1. Sr₂RhO₄ in #139, dilute solid solution of silicon: r²SCAN (remark: it replaces Rh) heat of solution at saturation 1.65 eV, change of volume -10.9 Å³ per solute atom
2. ZnSe, zinc-site nickel (Ni_Zn): HSE06 zero phonon line (hole capture at charge -1) 1.82 eV, relaxation energy (hole capture at charge -1) 0.22 eV, mean phonon energy (hole capture at charge -1) 23 meV, lower bound on the Huang Rhys factor (hole capture at charge -1) 9.8, classical barrier to nonradiative capture (hole capture at charge -1) 2.91 eV, emission peak if radiative (hole capture at charge -1) 1.60 eV
3. MgSnAsP in I212121, O on P's site, in the growth that favours it most: r2SCAN+rVV10 with HSE06 band edges formation energy with Fermi level in mid gap 2.78 eV
4. benitoite-type KMgP₃O₉, missing magnesium atom (v_Mg), in the growth that favours it most: r2SCAN with HSE06 band edges (remark: further charges may be stable) formation energy with Fermi level in mid gap 1.27 eV
5. CsK2Ho(PO4)2 in P-3m1, K vacancy, in the growth that favours it most: r2SCAN with HSE06 band edges (remark: further charges may be stable) formation energy with Fermi level at valence band top (charge 0) 1.07 eV, formation energy with Fermi level at valence band top (charge -1) 2.68 eV
6. Na2Mg2NiH6 in Pnma, (101) surface, ending in Na over 2 H (out of NaH2), Na, Na (out of NaH2) and NaH3, from the bulk band edges: r²SCAN ionization energy 2.67 eV
7. Ba₃ZnPtO₆ in #167, missing barium atom (v_Ba), in the growth that favours it most: r2SCAN with HSE06 band edges (remark: further charges may be stable) formation energy with Fermi level in mid gap -0.07 eV
8. Ba₆Sn₂NF in #225, (111) surface plane, terminated by Ba₃Sn over N: r2SCAN+rVV10 work function 2.31 eV
9. Cs₂PaF₇ in #15, (001) surface plane, terminated by F over F and Cs, from the bulk band edges: r²SCAN electron affinity 3.62 eV
10. Tc₂MnBe₁₆ in #160, neutral missing technetium atom (v_Tc), site 3a at 0 0 0.33, Tc-rich: r²SCAN unrelaxed formation energy 3.19 eV, change of net moment 0.8 μB
11. Sr₂MnMoO₆ in #87, (001) surface plane, terminated by a half-occupied layer of Sr over O, from the bulk band edges: r2SCAN+U electron affinity 1.89 eV
12. Bi₁.₈La₀.₂Sn₂O₇ in #227, substitutionally disordered alloy: r²SCAN (remark: The cell didn't keep the structure that is given, since the atoms of one kind of site moved 0.35 Å together, so its values are those of a distorted form) volume 14.0 Å³/atom
13. Mn₀.₅Zn₀.₅S in #216, substitutionally disordered alloy: r²SCAN energy of formation -1.04 eV/atom
14. MgGe₂O₅ in #2, missing magnesium atom (v_Mg): HSE06 transition level above valence band (-1/-2) 1.59 eV, transition level below conduction band (-1/-2) 3.07 eV
15. In₃AsSe₆ in #2, arsenic-site tin (Sn_As): HSE06 (remark: further charges may be stable) transition level above valence band (+1/-1) 0.86 eV, transition level below conduction band (+1/-1) 0.56 eV
16. orthorhombic inverse perovskite Sr₃SiO, silicon-site boron (B_Si): r2SCAN+rVV10 with HSE06 band edges unpaired electrons (charge +1) 2, unpaired electrons (charge 0) 1, unpaired electrons (charge -1) 0.00